Simulation summary

The (010) surface of AuGeTe (Pmn21) was studied in r2SCAN+rVV10, where its WF equals 4.75 eV.

the Hf₃InN₂ (101̄2) surface (P6₃/mmc) was studied in DFT (LDA), where its WF equals 3.65 eV.

the InZr (211) surface (P4/mmm) was studied in DFT (r2SCAN), where its WF equals 3.84 eV.

the Ni₂Co₂MgY (110) surface (Imm2) was studied in DFT (r2SCAN), where its WF equals 3.98 eV.

the Ru₅TaHf₄ (110) surface (P4/mmm) was studied in DFT (r2SCAN), where its WF equals 4.46 eV.

Within DFT (r2SCAN), the Ni₃Ti₂Ge (112̄2) surface (P6₃/mmc) is found to have a WF of 4.32 eV.

Within DFT (r2SCAN), the Ni₄Ti₄Si₇ (312) surface (I4/mmm) (no spin) is found to have a WF of 4.47 eV.

The (210) surface of HfFeP (Pnma) (no spin) was studied in r2SCAN+rVV10, where its WF equals 4.09 eV.

Within DFT (r2SCAN), the PdNiTe (201) surface (P4/nmm) (no spin) is found to have a WF of 4.69 eV.

the Ag₆Pd (0001) surface (R3̄m) was studied in DFT-PBEsol, where its WF equals 4.17 eV.

Within DFT (r2SCAN), the (11-2) surface of Sr2RuNbO6 (P21/c) is found to have a WF of 4.21 eV.

Within r2SCAN+rVV10, the Zr₂Si (103) surface (I4/mcm) is found to have a WF of 3.68 eV.